First-principles data

## orthorhombic SmNiSi2 (Cmcm, No. 63)
r2SCAN results
elongation of the equilibrium crystal shape: 1.12
flatness of the equilibrium crystal shape: 1
Wulff-averaged surface energy: 1.50 J/m²
E_f of a 5 nm nanoparticle: -0.674 eV per atom
sphericity of the equilibrium crystal shape: 0.95